Calculated properties

Within DD-PBE0 on HSE06 geometries, a substitutional Y impurity at the Al site paired with a substitutional Zr impurity at the Al site (YAl–ZrAl) in 2H-AlN (charge 0, spin 1/2, about Cs symmetry, nucleus: N with 2 Al at 1.82 Å, 1 Zr at 2.14 Å and 1 Y at 2.17 Å, 2.14 Å from the atom with the most spin) is found to have an isotropic ¹⁴N hyperfine coupling a of -2.35 MHz, an axial ¹⁴N hyperfine coupling b (A∥ = a + 2b) of 2.29 MHz, a quadrupole coupling eQVzz/h of ¹⁴N of -1.22 MHz and a net spin on the atom (in its Voronoi cell) of 0.070 electrons. A substitutional Si impurity at the B site paired with a B monovacancy (SiB–VB) in BN in F-43m (charge 0, spin 1, about Cs symmetry, nucleus: N with 3 B at 1.52 to 1.53 Å, with the most spin) was studied in r2SCAN on HSE06 geometries (remark: in a test radical the isotropic part was over 25% off the all-electron value), where its isotropic ¹⁴N hyperfine coupling a equals 34.3 MHz and its axial ¹⁴N hyperfine coupling b (A∥ = a + 2b) equals 17.8 MHz.